Computed values

[DFT-LDA] Rb6OTe2 (space group P-3m1): me* = 0.23 mₑ
[DFT (PBEsol)] LiVS3 (space group Cm): me* = 1.51 mₑ
[DFT-LDA] In5P4As (space group I-4m2): me* = 0.02 mₑ
[HLE17] BaB2SiS6 (space group P1): me* = 0.81 mₑ
[DFT (PBEsol)] Ga3BN2P2 (space group P-4m2) (remark: doubtful: the gap is so narrow that the bands may be inverted): me* = 0.13 mₑ
[r2SCAN meta-GGA] MgZn4Te4S (space group I-4): me* = 0.14 mₑ
[PBEsol+U] Mg4ZnSe5 (space group R3m): me* = 0.17 mₑ
[r2SCAN meta-GGA] LiNbPtCd (space group F-43m): me* = 0.26 mₑ